Computed values

zinc-blende SiGe [F-43m], interstitial Cr, an ordered alloy, charge +1, spin 5/2, about Td symmetry, nucleus: Ge with 4 Si at 2.40 to 2.46 Å and 1 Cr at 2.82 Å, 2.82 Å from the atom with the most spin, mean of 6 alike by DD-PBE0 on HSE06 geometries (remark: the isotropic part lacks core polarization) => ⁷³Ge Fermi contact hyperfine interaction -0.45 MHz, anisotropic ⁷³Ge hyperfine coupling constant b (A∥ = a + 2b) -0.69 MHz
alpha-Ge, Fe_Ge, at the measured lattice, charge -2, spin 2, about D2d symmetry, nucleus: Ge with 4 Ge at 2.45 Å, 7.99 Å from the atom with the most spin, mean of 8 alike by r2SCAN on HSE06 geometries (remark: the isotropic part lacks core polarization) => ⁷³Ge Fermi contact hyperfine interaction -1.38 MHz, anisotropic ⁷³Ge hyperfine coupling constant b (A∥ = a + 2b) -0.08 MHz
rutile GeO2 [P42/mnm], Os on Ge's site, charge 0, spin 1, about D2h symmetry, nucleus: Ge with 6 O at 1.86 to 1.93 Å, 2.93 Å from the atom with the most spin, mean of 2 alike by DD-PBE0 on HSE06 geometries (remark: the isotropic part lacks core polarization) => ⁷³Ge Fermi contact hyperfine interaction 4.20 MHz, anisotropic ⁷³Ge hyperfine coupling constant b (A∥ = a + 2b) 0.08 MHz
monoclinic ZrO2 [P21/c], Ge on Zr's site next to Ge on Zr's site, charge +1, spin 1/2, about Ci symmetry, nucleus: Ge with 5 O at 1.82 to 1.96 Å, part of the defect, 1.85 Å from the atom with the most spin, mean of 2 alike by PBEsol on HSE06 geometries (remark: the isotropic part lacks core polarization) => ⁷³Ge Fermi contact hyperfine interaction 11.1 MHz, anisotropic ⁷³Ge hyperfine coupling constant b (A∥ = a + 2b) 0.18 MHz
wurtzite AlN, Ge_Al–Li_Al pair, charge 0, spin 1/2, about Cs symmetry, nucleus: Ge with 4 N at 1.82 to 1.89 Å, part of the defect, 4.93 Å from the atom with the most spin by DD-PBE0 on HSE06 geometries (remark: the isotropic part lacks core polarization) => ⁷³Ge Fermi contact hyperfine interaction -0.15 MHz, anisotropic ⁷³Ge hyperfine coupling constant b (A∥ = a + 2b) -0.11 MHz
bixbyite In2O3 [No. 206], Ge_In–Zn_In pair, charge +1, spin 1/2, on the In site with 6 O at a mean 2.18 Å and the In site with 6 O at a mean 2.19 Å, about C1 symmetry, nucleus: Ge with 6 O at 1.89 to 1.98 Å, part of the defect, 5.23 Å from the atom with the most spin by r2SCAN on HSE06 geometries (remark: a lower, rearranged state exists; the isotropic part lacks core polarization) => ⁷³Ge Fermi contact hyperfine interaction 0.57 MHz, anisotropic ⁷³Ge hyperfine coupling constant b (A∥ = a + 2b) -0.03 MHz
C [No. 227], Ge_C–V_C pair, charge -1, spin 1/2, about C2h symmetry, nucleus: Ge with 6 C at 2.00 to 2.02 Å, part of the defect, 2.02 Å from the atom with the most spin by PBEsol on HSE06 geometries (remark: not a gapped ground state in this method; the isotropic part lacks core polarization) => ⁷³Ge Fermi contact hyperfine interaction 24.4 MHz, anisotropic ⁷³Ge hyperfine coupling constant b (A∥ = a + 2b) -0.68 MHz
α-Al2O3, Ge_Al–Hf_Al pair, charge +1, spin 1/2, about C3 symmetry, nucleus: Ge with 3 O at 1.83 Å, part of the defect and with the most spin by DFT-HSE06 (remark: this charge is never the stable one; the isotropic part lacks core polarization) => ⁷³Ge Fermi contact hyperfine interaction -1096 MHz, anisotropic ⁷³Ge hyperfine coupling constant b (A∥ = a + 2b) -13.0 MHz
4H-SiC [No. 186], B_Si–Ge_Si pair, 4H polytype, charge 0, spin 1/2, on the hexagonal site of Si and the hexagonal site of Si, about C1 symmetry, nucleus: Ge with 4 C at 1.96 to 1.98 Å, part of the defect, 3.66 Å from the atom with the most spin by PBEsol on HSE06 geometries (remark: the isotropic part lacks core polarization) => ⁷³Ge Fermi contact hyperfine interaction 0.98 MHz, anisotropic ⁷³Ge hyperfine coupling constant b (A∥ = a + 2b) -0.10 MHz